First-principles data

formula & space group & system & functional & remark & result \\
\hline
hexagonal ZrB2 & P6/mmm & F bound to the B vacancy, F next to 3 Zr and 4 B, including the vacancy's formation, F taken from F2 gas, removed B referred to the pure element & r2SCAN & not checked against measurements & dissolution energy neglecting zero-point vibrations 2.50 eV; E_sol (with ZPE) 2.55 eV \\
a free-standing (-111) film of 6 cation layers cut from monoclinic (P21/c) ZrO2 & - & with 2 H2O taken up on each face, doped with 1 Ge for Zr per 44 Å² cell, dopants in the outermost cation layer & one-shot HSE06 on r2SCAN+rVV10 orbitals and geometries & not checked against measurements & E_sol (from rutile GeO2, releasing m-ZrO2) 0.444 eV per Ge \\
InGaZnO4 (amorphous) & - & O atom (bonded to 1 In, 2 Ga and 1 Zn; 2.58 Å from the defect) at an O vacancy with one H 2.6 Å away (charge -1; as H on metal; the missing O was bonded to 1 In, 1 Ga and 1 Zn; the metals nearest to the vacant site are In at 1.5 Å, Ga at 1.6 Å, Ga at 2.6 Å, Ga at 3.5 Å and Ga at 3.6 Å) & HSE06 on r2SCAN geometries & such values missed their lab check; a learned potential made the glass; the structure isn't a minimum in HSE06; metals trap two of the electrons, and in HSE06 such forms are almost never as stable as charge +1 & ¹⁷O quadrupole coupling constant (C_Q) 2.89 MHz \\
c-Si & - & substitutional Au dopant adjacent to a substitutional Ge dopant (Au_Si–Ge_Si), charge 0, spin 3/2, about C3v symmetry, nucleus: Si with 3 Si at 2.34 Å and 1 Au at 2.42 Å, 2.42 Å from the atom with the most spin, mean of 3 alike & PBEsol on HSE06 geometries & the ground state is unsure & net spin within the atom's Voronoi cell 0.248 electrons \\
hexagonal GaN & - & substitutional Mn on the Ga site adjacent to an interstitial Li atom (Mn_Ga–Li_i), in its lowest form at each charge & HSE06 & the pair may not be bound; not checked against measurements & (2+/+) double donor level above the valence band 0.49 eV; shift per unit pressure of the (+2/+1) defect level measured from the valence band edge, E_T − E_V 4 meV/GPa; rate of change with pressure of E_C − E_T for the (+2/+1) level 34 meV/GPa \\
a free-standing (101) film of 6 cation layers cut from anatase (I41/amd) TiO2 & - & 2×1 cell, bare, doped with 1 Sr for Ti and 1 O vacancy per 39 Å² cell, dopants in the outermost cation layer & LDA on r2SCAN+rVV10 geometries & the same calculation in r2SCAN+rVV10 missed its lab check; includes a lasting rearrangement of the host & E_seg relative to the middle of the film (negative means favorable) -1.312 eV per Sr \\
gaseous IO & - & name: iodine monoxide & binary-encounter-Bethe (BEB) theory on G0W0 levels//ωB97X-D3(BJ) & this method missed its lab check & maximum of the total ionization cross section σ_ion(E) for electron collisions 6.41 Å² \\
α-quartz SiO2 & P3221 & substitutional F on the O site adjacent to a vacant O site (F_O–Va_O), net spin 1 μB at charge 0 and 0 μB at charge -1, in a metastable form at charge -1 & HSE06 + one-dimensional multiphonon theory & such values missed their lab check badly, and real capture can be far faster & electron capture cross-section σ_n at 300 K via direct multiphonon emission, defect charge q = 0 before capture 3e-16 cm²; electron capture cross-section σ_n at 150 K via direct multiphonon emission, defect charge q = 0 before capture 4.1e-16 cm²; electron capture cross-section σ_n at 450 K via direct multiphonon emission, defect charge q = 0 before capture 2.4e-16 cm²; electron capture coefficient C_n at 300 K by direct multiphonon capture, initial charge state 0 5e-09 cm³/s; activation energy of the electron capture cross-section near 300 K, charge state 0 -0.01 eV \\
metal-insulator-metal stack (amorphous ZrO2, TiN(001) electrodes, O excess of 5.2 atoms/nm²) & - & Zr atom (bonded to 5 O at 2.08 to 2.18 Å, 1 F at 2.24 Å and 1 N at 2.73 Å; bonded to the added F; 2.7 Å into the amorphous ZrO2 from the electrode's outer plane) at F on O's site (1.9 Å into the amorphous ZrO2 from the electrode's outer plane) in a stack & r2SCAN & one small model of the interface & Zr Bader charge (ground state) 2.68 e; electron gain on the core-hole atom in bands within about 1 eV of the Fermi level 0.47 \\
bare bixbyite Y2O3(111) & - & ligand transfer O* + COF2 → O-COF* + F*, which hands F to a top Y atom (originally bonded to 5 O), 1.94 nm² cell & r2SCAN+rVV10 & not checked against measurements; a higher saddle may lie on the way; the saddle covers only a later part of the step & activation energy E_a, referenced to the adsorbed state 0.79 eV; transition state energy with respect to the separated reactants -1.51 eV \\
the reaction ScBr3* + Al* → ScBr2* + AlBr* on Al/Sc-terminated Al3Sc(111) precovered with 16.4 Al per nm² & - & 1.16 nm² cell & harmonic transition-state theory on rev-vdW-DF2 & this method missed its lab check on clean surfaces' barriers; the surface itself rearranges; the layer rearranges into a lower form than its reference; an adsorbed state may be short-lived; may be too fast, as any rise to the separated fragments isn't counted & log10 of the forward reaction rate per site in s⁻¹ at unit coverages and 200 °C 6.3; log10 of the forward reaction rate per site in s⁻¹ at unit coverages and 300 °C 7.4; log10 of the forward reaction rate per site in s⁻¹ at unit coverages and 400 °C 8.2 \\
the gas-phase protolysis MoOCl3 + HCOOH → MoO(HCOO)Cl2 + HCl & - & - & ωB97X-D3(BJ) & - & ΔS‡ (298 K, 1 bar, doublet path, vs. separated reactants) -189.6 J/(mol K); zero-point vibrational energy contribution to the enthalpy of activation from separated reactants along the doublet path -5.7 kJ/mol \\
sapphire (Al2O3) & - & substitutional Y on the Al site adjacent to substitutional Y on the Al site (Y_Al–Y_Al), charge -1, spin 1/2, about C1 symmetry, nucleus: O with 4 Al at 1.91 to 2.06 Å, 3.05 Å from the atom with the most spin & DD-PBE0 on HSE06 geometries & - & isotropic ¹⁷O HFCC -21.3 MHz; ¹⁷O anisotropic HFCC A_aniso (A∥ = A_iso + 2A_aniso) -0.84 MHz; quadrupolar coupling constant χ of oxygen-17 1.51 MHz; net spin within the atom's Voronoi cell 0.020 electrons \\
amorphous Ga-Zn-O with Ga:Zn = 2:1 & - & O atom (bonded to 3 Ga; 2.64 Å from the defect) (the lower in coupling of 2 such) at an O vacancy holding one H (charge +1; as H on metal; the missing O was bonded to 2 Ga and 1 Zn; nearest metals Zn at 1.7 Å, Ga at 1.8 Å, Ga at 3.1 Å, Ga at 3.3 Å and Ga at 3.3 Å) & r2SCAN & such values missed their lab check; a learned potential made the glass & ¹⁷O quadrupole coupling constant (C_Q) 4.58 MHz; EFG tensor asymmetry 0.54 \\
bare cubic TaN(100), distorted & - & Cl atom (bonded to Zr, and to Ta of the surface; one of 4 alike) of intact adsorbed ZrCl4, coverage 0.65 per nm² & PBEsol ΔSCF on r2SCAN+rVV10 geometries & its lab check passed, but had no case like this; the thin slab distorts; the surface is metastable, as it has a lower form; the slab is probably too thin, so it may be 0.4 eV off & Cl 2p3/2 BE (vs. E_F, one-point calibration to experiment) 199.62 eV \\
(0001) surface of β-Si3N4 with 6.0 NH2 nm⁻² and 6.0 NH nm⁻² & - & etch step (*N)2SiF2 + HF(g) + HF(g) → (*N)SiF3 + *NH + HF(g) (HF breaking the Si-N back bond, with a second HF as the proton's relay; once the site has reacted with 1 HF; the site also has a dative bond to *NH2), 1.50 nm² cell & r2SCAN+rVV10 & - & length of the Si–F bond formed in the reaction, in the product geometry 1.68 Å; length of the N–H bond formed in the reaction, in the product geometry 1.01 Å \\